Computed values

When aluminum on the tin site in chalcopyrite zinc tin antimonide (1 in 8) is calculated with PBEsol, the substitutional energy is -0.08 eV. When tin on the magnesium site in zinc-blende magnesium selenide (space group F-43m) (1 in 27) is calculated with r2SCAN+D3(BJ) (remark: doubtful: it includes the strain energy of another functional's geometry), the substitutional energy is 3.22 eV.